Crystal, Symmetry, Case, Theory, Voronoi atomic spin population ρ [electrons], PAW-sphere s spin population of the atom [electrons], Np↑ − Np↓ in the atom's PAW sphere [electrons], d contribution to the site's PAW-sphere spin magnetisation [electrons]
monoclinic zirconium oxide, P21/c, "Ti(Zr), charge -1, spin 1/2, about C1 symmetry, nucleus: Ti with 7 O at 2.03 to 2.34 Å, part of the defect and with the most spin", DFT-HSE06, 0.903, 0.005, 0.006, 0.871